First-principles data

amorphous In-Ga-Zn oxide (In:Ga:Zn = 1:1:2), O atom (bonded to 2 In and 1 Ga; 1.81 Å from the defect) at interstitial H (charge +1; as a hydroxyl; nearest metals Zn at 2.3 Å, Zn at 2.6 Å, Zn at 2.6 Å, In at 2.7 Å and In at 2.8 Å) | HSE06 on r²SCAN geometries (remark: such values missed their lab check; a learned potential made the glass) | quadrupole coupling C_Q of ¹⁷O 4.78 MHz
the gas-phase dissociative ionization e⁻ + nOctSH → CH2CH2CH2CH2CH2CH2SH⁺ (rearranged) + C2H5 + 2 e⁻, parent molecule: 1-octanethiol | r²SCAN-D4//ωB97X-D3(BJ) (remark: not checked against measurements) | thermochemical threshold energy at 0 K 8.79 eV
NMe3 adsorbed on bare TiN(100), associative (non-dissociative) adsorption at 0.86 nm⁻² | r²SCAN+rVV10 | deformation energy of the surface 0.09 eV | deformation energy of the adsorbate 0.03 eV | interaction energy of the deformed adsorbate and surface -1.24 eV | nonlocal dispersion term of the adsorption energy -0.41 eV
H-passivated Si(111) slab, one H per top Si atom, with 1.7 HF per square nanometre adsorbed on it, cell area 1.15 nm² | r²SCAN+rVV10 (remark: a rebuilt layer, which a real surface needn't reach; this method missed its lab check on level shifts) | shift of the vacuum level from the unmodified surface (against the potential deep in the slab) 0.26 eV
the aqueous cleavage of the Si-N bond of Si(OH)2-NH in the ring Si(OH)2NH(SiH2NH)2 (a cluster model of silicon nitride) by acid hydrolysis with H3O⁺, 3 further explicit waters, etchant at 1 mol/L, a second alternative to the lowest path found, associative path | ωB97M-V/SMD//B3LYP-D4 (remark: this method missed its lab check; ωB97M-V's Si-N barriers are far below those from measured etch rates) | Gibbs energy barrier at 25 °C (largest rise from the reactants or any minimum reached first) 47.1 kJ/mol
the gas-phase abstraction CuI + SiH3 → Cu + SiH3I | PW6B95-D3(BJ)//ωB97X-D3(BJ) (remark: the same calculation in ωB97M-V missed its lab check on activation energies; the saddle lies below the separated products) | activation enthalpy at 298 K (from separated reactants, doublet path) -56.7 kJ/mol
adsorbed HCl on clean GaAs(110), coverage 0.74 per nm², reacted: split into Cl (on Ga) and H (on As), 1 Cl-H bond opened | RPBE-D3//r²SCAN+rVV10 (remark: the same calculation in r2SCAN+rVV10 missed its lab check; other products may be lower) | reactive adsorption energy from the gas (negative if exothermic) -0.90 eV
amorphous InGaZnO_x (In/Ga/Zn molar ratio 2/2/1), In atom (bonded to 6 O at 2.11 to 2.34 Å), quenched structure 7, no defects | r²SCAN with semicore states (remark: such values missed their lab check, which had only other elements; a learned potential made the glass) | quadrupole coupling C_Q of ¹¹⁵In 168 MHz
beta-Ga$_2$O$_3$, complex of a nitrogen dopant on an oxygen site and a nitrogen dopant on an oxygen site, ground-state structure at each charge state q | r²SCAN (remark: not checked against measurements) | lowest principal value of the elastic dipole (positive if it expands the crystal) (charge 0) -8.2 eV | middle principal value of the elastic dipole (positive if it expands the crystal) (charge 0) 6.3 eV | highest principal value of the elastic dipole (positive if it expands the crystal) (charge 0) 8.0 eV
C6* (chain) → CCCC* + C2* on Mo(110), chain-C6: a chain of bare carbon atoms | RPBE//rev-vdW-DF2 | activation barrier from the adsorbed reactant 0.64 eV
monoclinic HfO$_2$($\bar{1}$11) hydroxylated to 2.3 bridged and 2.3 terminal OH groups/nm², Si atom (bonded to O and 3 C) of intact adsorbed SiMe3(OMe), θ = 0.76 nm⁻² | HSE06 ΔSCF on r²SCAN+rVV10 geometries (remark: its lab check passed, but had no case like this; at best metastable, as a reacted form is lower) | core-level Si 2p3/2 binding energy (from the vacuum level of the adsorbate-free surface, calibrated to one measured line) 106.60 eV
amorphous InGaZnO_x (In/Ga/Zn molar ratio 3/1/2), O atom (bonded to 1 Ga and 2 Zn; to 2 Ga and 2 Zn without the defect; 2.43 Å from the defect) at interstitial H (charge -1; as a hydroxyl; nearest metals Zn at 2.4 Å, Zn at 2.4 Å, In at 2.6 Å, In at 2.7 Å and In at 2.9 Å) | LAK on r²SCAN geometries (remark: such values missed their lab check; a learned potential made the glass; the structure isn't a minimum in HSE06; it may ionize in a larger cell; metals trap two of the electrons, and in HSE06 such forms are almost never as stable as charge +1; includes a lasting rearrangement of the glass; the sign means little, as η is near 1) | quadrupole coupling C_Q of ¹⁷O -3.30 MHz
cyclo[C(CHCH)CHCHCHCH]* → cyclo[C(CHCH)CCHCHCH]* + H* on Ir(211) | harmonic transition-state theory on rev-vdW-DF2 (remark: this method missed its lab check on barriers) | log10 of the forward rate constant in s⁻¹ (200 °C) 6.3 | log10 of the forward rate constant in s⁻¹ (300 °C) 7.5 | log10 of the forward rate constant in s⁻¹ (400 °C) 8.4 | log10 of the backward rate constant in s⁻¹ (300 °C, per site at unit coverages) 3.8
polar orthorhombic (Pca21) ZrO2 with N on 1.56% of the anion sites and F on 1.56% of the anion sites, stress-free Zr$_{32}$O$_{62}$NF cell, monodomain, 1 = long axis, 3 = polarization direction with fluorite as the nonpolar reference | r²SCAN+rVV10 (remark: not checked against measurements) | elastic constant C11 378 GPa | elastic constant C22 388 GPa | elastic constant C33 380 GPa | elastic constant C23 128 GPa | elastic constant C13 111 GPa | elastic constant C12 147 GPa
zinc-blende Si$_{0.5}$Ge$_{0.5}$, yttrium dopant on a silicon site, ordered alloy, total magnetic moment 0 μB for q = +1 and 1 μB for q = 0 | r²SCAN (remark: one vibration describes it poorly; such barriers missed their lab check, and real ones can be far lower) | classical capture barrier from the configuration-coordinate curves (hole capture at charge 0) 0.04 eV
gas-phase ligand-exchange reaction Ta(CH$_3$O)$_5$ + BH$_3$ → TaH(CH$_3$O)$_4$ + BH$_2$OCH$_3$ | ωB97M-V//ωB97X-D3(BJ) (remark: not checked against measurements) | reaction enthalpy at 298 K -28.2 kJ/mol | Gibbs energy of reaction at 100 °C and 1 bar -35.2 kJ/mol | Gibbs energy of reaction at 200 °C and 1 bar -37.0 kJ/mol | Gibbs energy of reaction at 300 °C and 1 bar -38.7 kJ/mol | Gibbs energy of reaction at 400 °C and 1 bar -40.4 kJ/mol